{"compound": "HfZrSn₂Se₈", "system": "2D sheet", "method": "HSE06", "remark": "doubtful: it includes the strain energy of another functional's geometry", "E_mix (reference: ZrSnSe₄ and HfSnSe₄ sheets of the same type) [meV/atom]": 0.155}